Calculated properties

V3S5Se (space group P3m1); HSE06+D3(BJ); largest on-site spin moment: 1.036 Bohr magnetons
KCuTe (space group Cmcm); HSE03 (remark: doubtful: it relaxed to a cell whose proportions differ from the given one's by over 8%); calculated band-gap energy: 2.49 eV
LaTi2AlC (space group P4/mmm); PBEsol+DMFT; largest screened d-shell local moment in the paramagnetic phase: 0.328 Bohr magnetons; maximum instantaneous local moment of a d shell: 1.608 Bohr magnetons; mass enhancement factor: 1.339
CsZnTlH4 (space group I4mm); PBEsol; atomic volume: 16.4 Å^3/atom
ZrAuZn2 (space group Fm-3m), in the TiAuZn2 lattice; SCAN+rVV10; average DOS within approximately ±0.2 eV of the Fermi level: 0.431 states/eV per atom; mean Fermi velocity ⟨v_F⟩: 5.006 10⁵ m/s
Y3CdAl3Ge2 (space group P-62m); PBEsol; formation energy from the elements: -0.60 eV per atom
HfTiVN3 (space group Imm2); LDA; average DOS within approximately ±0.2 eV of the Fermi level: 0.523 states/eV per atom
Au8Sn (space group I4/mmm); PBEsol (remark: without LO-TO splitting); highest phonon wavenumber at q = 0 (without LO–TO splitting): 131 cm^-1
CdIn4P4Se (space group R3m); r2SCAN; lowest optical phonon frequency at Γ (imaginary shown as negative): 32.70 cm^-1; lattice thermal conductivity κ_⊥ (normal to c) at 300 K: 16.25 W/m-K; κ_l,avg (300 K, no isotope scattering): 14.01 W/m-K
MgZn2Se3 (space group I-4m2); PBEsol; formation energy from the elements: -0.84 eV per atom
MgZn2Cd2Te5 (space group P1); HSE06; calculated band-gap energy: 2.20 eV
Lu4SiGe3O14 (space group R-3m); LDA; calculated band-gap energy: 3.50 eV
CaMgBiCl (space group R-3m); vdW-DF3-opt1 (remark: without LO-TO splitting); highest phonon wavenumber at q = 0 (without LO–TO splitting): 248 cm^-1
Sr4CaTe5 (space group I4/mmm); PBEsol; formation energy from the elements: -1.72 eV per atom
BaSr3Mg2P4 (space group Cm); r2SCAN+D3(BJ); average ε_∞: 7.073; long-wavelength index of refraction (isotropic average): 2.659
AlB2-type BaGa2; rev-vdW-DF2; average DOS within approximately ±0.2 eV of the Fermi level: 0.661 states/eV per atom; mean Fermi velocity ⟨v_F⟩: 2.961 10⁵ m/s
ZrPd2Au (space group I4/mmm), at 5 GPa; HSE06; average DOS within approximately ±0.2 eV of the Fermi level: 0.271 states/eV per atom; mean Fermi velocity ⟨v_F⟩: 7.094 10⁵ m/s
BaAs2Sb (space group C2/m); PET-OMAD-S (machine-learned potential); bulk elastic modulus: 32 GPa
KNaCa2Cl2Br4 (space group Amm2); HSE06; atomic volume: 30.1 Å^3/atom
black phosphorus (P), [100]–[001] shear strain: +1.5%; HSE06+D3(BJ); average DOS within approximately ±0.2 eV of the Fermi level: 0.017 states/eV per atom; strain energy per atom: 1.115 meV/atom; shear stress τ: 1.358 GPa
Ta4Cu3 (space group P6/mmm); PBEsol; lowest optical phonon frequency at Γ (imaginary shown as negative): 84.91 cm^-1
FrRbAg2Te2 (space group P-3m1); AM05; C13: 8.75 GPa; C33: 28.60 GPa; C44: 10.13 GPa; Voigt-Reuss-Hill Poisson ratio ν_VRH: 0.257; polycrystalline longitudinal elastic wave velocity v_l: 2.682 km s⁻¹; v_t (polycrystal): 1.533 km s⁻¹
Ag3Bi (space group Pmmn), on the lattice of Ag3Sb; PBEsol (remark: without LO-TO splitting); highest phonon wavenumber at q = 0 (without LO–TO splitting): 154 cm^-1
RbGaSbH (space group P3m1); DD-RSH-CAM; calculated band-gap energy: 1.37 eV